We ran rigid-ion Morse (force field) on SnGeO4 [I-4m2] and found that its cell volume per atom is 11.7 Å3/atom.